DFT results

1. Au5Cu (10-10) surface (space group #189), 17.0 Å film: DFT-PBEsol calculated band gap 0.0 eV
2. LaYRu2Pb2Si2 (space group #2): DFT-PBEsol calculated band gap 0.0 eV
3. Sc2NiAs (010) surface (space group #38), 7.3 Å film: DFT-PBEsol calculated band gap 0.0 eV
4. Sr2TiMoO6 (space group #123): HSE12s (remark: doubtful: a missing or small moment may come from starting with too little spin, or none) calculated band gap 0.0 eV